splitting of CHNH* into co-products CH* and NH* on the (111) face of copper was studied in harmonic transition-state theory on optB88-vdW//rev-vdW-DF2 (remark: the same calculation in rev-vdW-DF2 missed its lab check on barriers), where its base-10 logarithm of the forward reaction rate constant in s⁻¹ at 200 °C equals -3.7, its base-10 logarithm of the forward reaction rate constant in s⁻¹ at 300 °C equals -0.9, its base-10 logarithm of the forward reaction rate constant in s⁻¹ at 400 °C equals 1.1 and its log10 of the reverse rate constant in s⁻¹ at 300 °C, per site at unit coverages equals 6.3.
Within harmonic transition-state theory on r2SCAN+rVV10//rev-vdW-DF2, MoO(OH)Cl2(ad) → Mo(OH)Cl2(ad) + O(ad) on β-Mo2N(001) (Mo/N-terminated) (remark: the same calculation in rev-vdW-DF2 missed its lab check on barriers; the program warned about an electronic state) is found to have a base-10 logarithm of the forward reaction rate constant in s⁻¹ at 200 °C of -4.7, a base-10 logarithm of the forward reaction rate constant in s⁻¹ at 300 °C of -1.5, a base-10 logarithm of the forward reaction rate constant in s⁻¹ at 400 °C of 0.8 and a log10 of the reverse rate constant in s⁻¹ at 300 °C, per site at unit coverages of 7.3.